At the ωB97X-D3(BJ) level, gaseous Mo(PF3)4⁺ (doublet, cation of: tetrakis(trifluorophosphine)molybdenum) shows a min. Mo-P distance (centre to ligand) of 2.299 Å, a longest center-to-ligand Mo–P distance of 2.392 Å, a minimum bond angle θ(P–Mo–P) of 86 degrees and a θ$_{max}$(P–Mo–P) of 179 degrees. According to ωB97X-D3(BJ), gaseous Mo(PF3)5⁻ (doublet, anion of: pentakis(trifluorophosphine)molybdenum) has a min. Mo-P distance (centre to ligand) of 2.202 Å, a longest center-to-ligand Mo–P distance of 2.293 Å, a minimum bond angle θ(P–Mo–P) of 88 degrees and a θ$_{max}$(P–Mo–P) of 173 degrees.